First-principles data

Compound  Symmetry  System  experiment  Functional  Calculated band gap [eV]
ordered Ta₀.₅Nb₀.₅N  P3̄m1  -  -  vdW-DF-cx  0.00
WMoS3O  Amm2  -  -  revTPSS  0.00
BaPbZr2O6  Pmm2  -  -  HSE06  4.88
Mo₂N(112̄0) slab  R3̄m  5.8 Å thick film  bulk Mo2N (phase not stated): band gap 0 eV (a metal, no gap)  PBEsol  0.00
Al₂InAs₃(112̄0) slab  P3m1  8.2 Å thick film  -  HSE06@PBE  1.86
ordered In₀.₅Ga₀.₅Se  Cm  -  -  GLLB-SC  1.12
hexagonal ReB₂(101̄0) slab  P6₃/mmc  10.0 Å thick film  -  PBE  0.00
Al₃Sc₄YN₈  Pm  -  -  HSE06  1.54
ordered Ge₁.₅Si₁.₅N₄  Pm  -  -  HSE06@PBE  4.88
Ni₂PtFe₃(1 0 0) slab  Cmmm  5.5 Å thick film  -  LDA  0.00
PdPtSe4O10  P-1  -  -  HSEsol  2.26
LuYCl₆  C2  2D form, 4 monolayers  -  HSE06@PBE  6.32